post-perovskite MgGeO3, substitutional C on the O site (CO) (4-fold site), 1 out of 30
functional: mTASK
net spin moment of the cell: 2 μB
largest spin moment on one atom: 0.891 μB

BaMg2P2 [I4/mmm], Si substituting for P, 1 in 18
functional: r2SCAN
net spin moment of the cell: 1 μB
largest spin moment on one atom: 0.282 μB

SnGe2N4 [Fd-3m, No. 227], neutral Ge monovacancy (VGe), 28-atom host supercell
functional: r2SCAN
net spin moment of the cell: 4 μB
largest spin moment on one atom: 0.618 μB

RbLiCrO4 [P31c, No. 159], substitutional H on the O site (HO) (5-fold site), 1 out of 24
functional: vdW-DF-C09
net spin moment of the cell: 1 μB
largest spin moment on one atom: 0.778 μB

cubic ZrV2O7 [Pa-3, No. 205], substitutional H on the O site (H(O)) (next to 1 V), 1 out of 28
functional: PBEsol
remark: doubtful: the moment doesn't fit the electron count, so bands are partly filled on this k-mesh
net spin moment of the cell: 0.850 μB
largest spin moment on one atom: 0.333 μB

Mg2NiO4 [Imma, No. 74], substitutional Au on the Ni site (AuNi), 1 out of 8
functional: RS-DDH
net spin moment of the cell: 1 μB
largest spin moment on one atom: 0.656 μB

In4Ga2PAs5 [C2, No. 5], substitutional Ti on the In site (TiIn) (next to 3 As and 1 P), 1 out of 12
functional: r2SCAN+rVV10
net spin moment of the cell: 1 μB
largest spin moment on one atom: 0.812 μB

CsMg2Zn2As3 [Pmmm], neutral As interstitial, 32-atom cell
functional: mBEEF
remark: doubtful
net spin moment of the cell: 0.333 μB
largest spin moment on one atom: 0.062 μB

Ba2LaNbO6 [C2/m, No. 12], substitutional Sc on the Ba site (ScBa), 1 out of 6
functional: r2SCAN
net spin moment of the cell: 1 μB
largest spin moment on one atom: 0.214 μB

triclinic CaSi2O5, substitutional vanadium on the Si site (site 5 of 5), 1 out of 8
functional: r2SCAN
net spin moment of the cell: 1 μB
largest spin moment on one atom: 0.774 μB

zircon (ZrSiO4), substitutional vanadium on the Si site, 1 out of 8
functional: r2SCAN+rVV10
net spin moment of the cell: 1 μB
largest spin moment on one atom: 0.757 μB

ilmenite-type ZnGeO3 [R-3, No. 148], substitutional Fe on the Ge site (FeGe), 1 out of 8
functional: rSCAN
net spin moment of the cell: 2 μB
largest spin moment on one atom: 1.871 μB

Al4NP2As [Cm, No. 8], neutral P monovacancy (VP) (site 2 of 2), 32-atom host supercell
functional: vdW-DF2
net spin moment of the cell: 0.925 μB
largest spin moment on one atom: 0.097 μB

SnI2O6F2, substitutional Cl on the O site (ClO) (site 1 of 3) in a sheet, 1 out of 18
functional: WC
net spin moment of the cell: 1 μB
largest spin moment on one atom: 0.461 μB

In2GaAl3N6 [R3, No. 146], neutral In monovacancy (VIn) (site 1 of 2), 48-atom host supercell
functional: r2SCAN+rVV10
net spin moment of the cell: 3 μB
largest spin moment on one atom: 0.558 μB

YBiO2I2, Te substituting for I (next to 1 Bi, 4 I, 4 O and 4 Y) in a sheet, 1 in 8
functional: LDA
remark: doubtful
net spin moment of the cell: 0.333 μB
largest spin moment on one atom: 0.118 μB

MnHfF6 [Fm-3m, No. 225], neutral Mn-on-Hf antisite defect (MnHf), 32-atom host supercell
functional: r2SCAN
net spin moment of the cell: 23 μB
largest spin moment on one atom: 4.452 μB

KRhO2 [R-3m, No. 166], substitutional N on the O site (NO), N doping level: 12.5%
functional: r2SCAN
net spin moment of the cell: 1 μB
largest spin moment on one atom: 0.304 μB

beta-Al2TiO5 [Cmcm, No. 63], substitutional Te on the Al site (TeAl), 1 out of 12
functional: PBEsol
remark: doubtful: the moment doesn't fit the electron count, so bands are partly filled on this k-mesh
net spin moment of the cell: 0.523 μB
largest spin moment on one atom: 0.318 μB

MgMn2P2O8F2 [P1, No. 1], neutral F monovacancy (VF) (next to 2 Mn), 30-atom host supercell
functional: LDA
net spin moment of the cell: 17 μB
largest spin moment on one atom: 4.758 μB

KTl [Cmce], neutral K vacancy (next to 4 K and 6 Tl), 24-atom cell
functional: LDA
remark: doubtful: the moment doesn't fit the electron count, so bands are partly filled on this k-mesh
net spin moment of the cell: 0.579 μB
largest spin moment on one atom: 0.072 μB

FeAlF6 [P-31c, No. 163], neutral Fe-on-Al antisite defect (FeAl), 48-atom host supercell
functional: r2SCAN
remark: doubtful: two programs disagree under PBEsol
net spin moment of the cell: 35 μB

CuMoO4-III [P-1], Al substituting for Cu, 1 in 4
functional: PBEsol+U
remark: not the ground state
net spin moment of the cell: 2 μB
largest spin moment on one atom: 0.569 μB

RbSO4F [P-1, No. 2], substitutional P on the S site (PS), P doping level: 25%
functional: LDA
net spin moment of the cell: 1 μB
largest spin moment on one atom: 0.380 μB

K2Li2PbO4 [C2/m], neutral F interstitial, 27-atom cell
functional: PBEsol
net spin moment of the cell: 1 μB
largest spin moment on one atom: 0.548 μB

SrSi7P10 [P1, No. 1], substitutional Ge on the P site (GeP) (site 3 of 10), 1 out of 20
functional: PBEsol
remark: doubtful: the moment doesn't fit the electron count, so bands are partly filled on this k-mesh
net spin moment of the cell: 0.775 μB
largest spin moment on one atom: 0.135 μB

InGa4NAs4 [Cm], neutral Ga vacancy (site 3 of 4), 30-atom cell
functional: AM05
remark: doubtful: the moment doesn't fit the electron count, so bands are partly filled on this k-mesh
net spin moment of the cell: 0.556 μB
largest spin moment on one atom: 0.057 μB

ZnTe [P6422, No. 181], substitutional Ni on the Zn site (NiZn), 1 out of 12
functional: r2SCAN
remark: doubtful: the moment doesn't fit the electron count, so bands are partly filled on this k-mesh
net spin moment of the cell: 1.887 μB
largest spin moment on one atom: 1.159 μB

LiHAlPO5 [P-1, No. 2], substitutional Sn on the P site (SnP), 1 out of 4
functional: r2SCAN+D3(BJ)
net spin moment of the cell: 1 μB
largest spin moment on one atom: 0.747 μB

Fr3OI [P63/mmc], N substituting for O, 1 in 6
functional: BEEF-vdW
net spin moment of the cell: 0.996 μB
largest spin moment on one atom: 0.602 μB

HfZr2S4Se2 [P3m1, No. 156], substitutional vanadium on the Hf site, 1 out of 4
functional: LDA
net spin moment of the cell: 1.049 μB
largest spin moment on one atom: 1.098 μB

CdHgZn6Se8 [P-42m, No. 111], substitutional Sb on the Zn site (SbZn) (site 1 of 3), Sb doping level: 16.7%
functional: vdW-DF-cx
net spin moment of the cell: 0.949 μB
largest spin moment on one atom: 0.504 μB